Computed values

* Na2Sc3Mg3B10 (sodium scandium magnesium boride) in P3m1, trigonal: r²SCAN+rVV10 formation energy from the elements -0.5 eV/atom
* MgZnAl2GeTe3 in P2_1, monoclinic: HSE06 hybrid DFT formation energy from the elements -0.5 eV/atom
* Ba11Ga9C60 (barium gallium carbide) in Amm2, orthorhombic: r²SCAN+rVV10 mean atomic volume 15 Å3/atom
* Rh3SnBi in Pnma, (001) surface: RPBE RPBE-calculated oxygen adsorption energy ΔE_O* 0.96 eV, CO adsorption energy (RPBE) -1.71 eV, RPBE adsorption energy of O relative to that of CO 2.67 eV